According to GGA-PBEsol, orthorhombic As3GaIn2 (space group Imm2, no. 44) has a volume of 26 Å³/atom.